First-principles data

At the transition-state theory on r2SCAN+rVV10 level, the reaction [C2H3O2]* + Ru(C6H6)(chd) → [C2H3O2]Ru(C6H6)* + chd (Ru(C6H6)(chd) = (benzene)(1,3-cyclohexadiene)ruthenium) at a full inhibitor layer of acetic acid (bound by AcOH + OH* → C2H3O2* + H2O; 3.4 per nm²), less one molecule per cell, on amorphous SiO2 surface bearing 4.1 OH groups per nm² (supercell area 1.45 nm², p_gas = 10 Pa) (remark: not checked against measurements; from a constrained structure, not a true saddle; one patch of a glass that a learned potential made; the constraint may raise the top; the slab has a lower form; the true top may be higher; with estimated vibrations) shows a log10(A / s⁻¹) for the reaction from the adsorbed state at 250 °C of 12.5 and a decadic logarithm of the rate coefficient in s⁻¹ for reaction out of the adsorbed state at 250 °C of -17.0. According to DFT (PBEsol), polar orthorhombic (Pca21) ZrO2 with Sc on 6.25% of the cation sites and Nb on 6.25% of the cation sites (stress-free, one quasi-random Zr28Sc2Nb2O64 cell) (remark: not checked against measurements) has an a lattice parameter of 5.246 Å, a lattice constant b of 5.034 Å and a cell length c of 5.059 Å.